Simulation summary

LDA run on Cr-substituted polar orthorhombic HfO2 with Cr on 6.25% of cation sites and 1.56% of the O sites vacant to compensate it, 0 GPa, Hf30Cr2O63 quasirandom supercell, single configuration, single domain, 1-axis on the long axis, 3-axis on the polarization vector as defined from cubic fluorite (remark: not checked against measurements) finished: e33 = -1.49 C/m², e31 = -1.03 C/m², e32 = -1.18 C/m², e15 = -0.12 C/m², e24 = 0.63 C/m²